AlMg2NaSeS3 (#8); SCAN+rVV10; atomic volume 23.1 Å³/atom
CaAg2Ga (R-3m); HSE06; DOS near EF (about ±0.2 eV) 0.305 states/eV per atom; average vF 10.12 10⁵ m/s
Nb10Mo (C2/m); HSE03; DOS near EF (about ±0.4 eV) 1.183 states/eV per atom
M'-type gadolinium tantalate, Co_Ta, sublattice concentration 1/4; r2SCAN (remark: doubtful: it includes the strain energy of another functional's geometry); energy of substitution 9.60 eV
Al2GaInN4 (#6), v_N^{0} (site 3 of 8), 32-atom simulation cell; r2SCAN; average outward displacement of the defect's nearest neighbors -0.014 Å; largest displacement of a host atom 0.165 Å
Al4CuAg3La2 (#115), La_Al^{0} (site 1 of 3), 40-atom simulation cell; PBEsol; DOS near EF (about ±0.4 eV) 0.626 states/eV per atom
MgNb4O10 (P1), Zr substituting for Nb (site 4 of 4), 1 in 8; HSE06; theoretical largest gap near EF 2.746 eV; theoretical E_gap (HOMO-LUMO) 0.000 eV
ZnZr4Mg (#123), (110) surface, d_slab = 8.9 Å; r2SCAN; E_surf 1.63 J/m2
Mg3La3Pd2In (P-62m), (10-10) surface, 6.5 Å film; r2SCAN; theoretical band gap 0.00 eV
Co7Al (Fm-3m), neutral B interstitial, 32-atom cell; LDA (remark: doubtful); net magnetic moment of the simulation cell (spin only) 34.41 μB
NiScC2, (100)-oriented film, ca. 8 Å thick, outermost nickel exchanged for cobalt; HISS; DOS near EF (about ±0.2 eV) 0.230 states/eV per atom
Ta3GeN (#63), Bi_Ge, sublattice concentration 1/6; TM; DOS near EF (about ±0.4 eV) 0.436 states/eV per atom
AlRu2Nb (#225), vanadium-for-Ru substitution, sublattice concentration 1/16; PET-OMat-S (machine-learned potential); energy of substitution 1.34 eV
TaZrC2 (#166), v_Ta^{0}, relative to the pure elements, supercell of 32 atoms; r2SCAN; defect formation energy 5.85 eV
ZnCuScMg (#216), Zn_Cu^{0}, 32-atom simulation cell; PBEsol; DOS near EF (about ±0.4 eV) 0.474 states/eV per atom
Cu3Ge (copper germanide) (#194), (10-11) surface, d_slab = 12.2 Å; r2SCAN; electron work function 4.51 eV; vs measured: Cu3Ge (ε1, orthorhombic, Pmmn): work function 4.47 eV (film, epitaxial on c-plane sapphire, average, calibrated against HOPG, KPFM)
CdPb4S3Se2 (#107), (100) surface, d_slab = 6.3 Å; r2SCAN; mean NN distance 2.681 Å; vertical distance between the film's topmost and bottommost nuclei 4.407 Å; smallest interatomic separation 2.515 Å
trirutile VTa2O6, Pb_Ta, sublattice concentration 1/8; r2SCAN (remark: not the ground state); net magnetic moment of the simulation cell (spin only) 8.999 μB; maximum atom-resolved spin moment 2.140 μB
MgZnTe2 (Pna21), (010) surface, 13.3 Å film; HSE06; E_surf 0.26 J/m2
palmierite-type Ba3P2O8, As_P, sublattice concentration 1/8; DD-r2SCANH; theoretical largest gap near EF 8.879 eV; theoretical E_gap (HOMO-LUMO) 8.879 eV
Ni2Ag2In5Bi (P3m1), (11-20) surface, 6.8 Å film; LDA; electron work function 4.42 eV
Sn2In3NiY3 (#189), (10-10) surface, d_slab = 13.0 Å; mBEEF; electron work function 3.64 eV
Sn2Pt9Sc (#123), In_Sn, sublattice concentration 1/4; r2SCAN; a 4.005 Å; c-axis lattice parameter 12.04 Å; ⟨dNN⟩ (dopant site, 12-fold coordination) 2.844 Å; per-atom volume change ΔV/V0 -0.138 %
Sr2CoNbO6 (Fm-3m), neutral Li interstitial, 40-atom cell; r2SCAN; net magnetic moment of the simulation cell (spin only) 15 μB; maximum atom-resolved spin moment 3.013 μB